Within r2SCAN, an O vacancy with 2 Al in place of 2 Hf beside it near the interface of amorphous HfO2 on amorphous In2O3 (5.4 Å into the amorphous HfO2 from interface 1) (remark: one site in one model; shallow levels aren't counted; includes a wider rearrangement of the stack) is found to have a lowest-formation-energy charge state across the whole amorphous In2O3 band gap of 0.00 e.